Task: estimate the LDA result for manganese mercury telluride (MnHgTe2) (space group R-3m) (spins parallel).
Answer: DOS within ~0.4 eV of E_F 0.634 states/eV per atom, DOS spin polarization near E_F -13.93 % and maximum site-projected spin moment 2.983 Bohr magnetons

Task: estimate the GGA-PBEsol result for magnesium hafnium oxide (MgHfO3) (space group P4mm).
Answer: electron effective mass 0.39 m_e

Task: estimate the GGA-PBEsol result for Hf4CN2 (space group P1) (P1 order with 25% unlike pairs).
Answer: cell volume per atom 13.3 Å3/atom

Q: What does MS1 give for Mg2MoInO6 (space group R3)?
A: The ΔH_f is -2.20 eV atom⁻¹.